With HSE06 on r2SCAN geometries, we obtain for an In atom (bonded to 5 O at 2.05 to 2.31 Å) in low-density amorphous structure of InGaZnO4 at 4.75 grams per cubic centimetre (defect-free, quenched sample 5) (remark: such values missed their lab check, which had only other elements; a learned potential made the glass) a quadrupole coupling C_Q of ¹¹⁵In of -284 MHz.